Calculated properties

1. VCr2Si6 (I4/mmm): DFT-r2SCAN bulk modulus B0 205 GPa
2. CsZr2O3N (P-1): r2SCAN+rVV10 bulk modulus B0 72 GPa
3. ThCoSi (I41md): DFT-r2SCAN bulk modulus B0 122 GPa
4. KRh2P2 (I4/mmm): DFT-r2SCAN bulk modulus B0 61 GPa
5. KTlPbO2 (C2/m): r2SCAN+rVV10 bulk modulus B0 34 GPa
6. Nd2MgSiO6 (P21/c): DFT-PBE bulk modulus B0 150 GPa
7. Rb2HgBr4 (Pbam): r2SCAN+rVV10 bulk modulus B0 18 GPa
8. Cr5Si3B (P63/mcm), spin-restricted: DFT-PBE bulk modulus B0 228 GPa
9. NaCl-type strontium monotelluride: r2SCAN+rVV10 bulk modulus B0 37 GPa; vs measured: bulk modulus = 40 GPa
10. GdNb3Mo2H4 (P4/mmm): DFT-r2SCAN bulk modulus B0 173 GPa
11. K6U2Mo4O21 (P-1): r2SCAN+rVV10 bulk modulus B0 30 GPa
12. MnUF6 (R-3): r2SCAN+rVV10 bulk modulus B0 25 GPa
13. ScThTe2 (P63/mmc): DFT-r2SCAN bulk modulus B0 73 GPa
14. KEu2BiO (P4/mmm): DFT-r2SCAN bulk modulus B0 45 GPa
15. TaAs (I41md): DFT-PBE bulk modulus B0 176 GPa
16. NpRu2Al (Fm-3m): DFT-r2SCAN bulk modulus B0 183 GPa